Computed values

* orthorhombic MgSn$_4$Y$_4$ (Pnma): r2SCAN meta-GGA Bader partial charge averaged over Y sites 1.55 e, Bader partial charge averaged over Mg sites 1.47 e, Bader partial charge averaged over Sn sites -1.91 e
* tetragonal HfMg$_2$S$_4$ (P4$_1$22): r2SCAN meta-GGA energy above the ground-state hull 17 meV atom⁻¹, cohesive energy (E$_{coh}$) 4.80 eV atom⁻¹, calculated density 3.93 g cm⁻³, DFT+SOC formation energy -1.714 eV atom⁻¹
* orthorhombic NiO$_2$Ra (Cmcm): r2SCAN+U computed E$_g$ 1.81 eV
* monoclinic BiSc$_6$Se$_5$ (C2/m): r2SCAN meta-GGA computed E$_g$ 0.00 eV
* orthorhombic Cd$_2$HgTe$_3$ (Cmc2$_1$): HSE06 hybrid DFT computed E$_g$^dir 1.06 eV, computed band gap in the presence of spin-orbit coupling 0.76 eV, computed direct gap E$_g$,dir with spin-orbit coupling included 0.76 eV
* triclinic Br$_6$CrNa$_2$Sn (P1): r2SCAN+U+rVV10 hole mass m$_h$ at 13° off the b-axis 2.2 m₀, hole band mass in a direction inclined at 14° to [100] 2.8 m₀
* trigonal AgF$_9$Hg$_2$K$_3$ (P$\bar{3}$m1): r2SCAN meta-GGA net spin moment 0.00 μB/atom
* cubic CoGaNiTa (F$\bar{4}$3m): r2SCAN + SOC orbital moment μ$_L$ of Co with magnetisation parallel to [1 $\bar{1}$ 1] 0.068 μ_B, orbital moment μ$_L$ of Ni with magnetisation parallel to [1 $\bar{1}$ 1] 0.023 μ_B, orbital moment μ$_L$ of Co with magnetisation parallel to [110] 0.073 μ_B, orbital moment μ$_L$ of Ni with magnetisation parallel to [110] 0.011 μ_B
* tetragonal Rh$_4$Sb$_3$Sr$_2$Y (P$\bar{4}$m2): r2SCAN meta-GGA absorptive part of the interband relative permittivity at 0.5 eV 41, absorptive part of the interband relative permittivity at 0.75 eV 37, absorptive part of the interband relative permittivity at 1 eV 29, absorptive part of the interband relative permittivity at 1.25 eV 18, absorptive part of the interband relative permittivity at 1.5 eV 12, absorptive part of the interband relative permittivity at 2 eV 11
* orthorhombic NiSc$_2$Y (Immm): r2SCAN meta-GGA cell volume per atom 22.1 Å³/atom
* rhombohedral FeI$_{12}$La$_6$Na (R$\bar{3}$): HSE06 hybrid DFT computed E$_g$^dir 1.69 eV, computed band gap in the presence of spin-orbit coupling 1.62 eV
* Li4Mn3O7 (P-1): r2SCAN+U shifted to the HSE06 gap n (λ = 589 nm, E at 32° to a) 2.07, index of refraction at 22° to the b-axis for a wavelength of 589 nm 2.20, refractive index at 589 nm at 32° to the c axis 2.33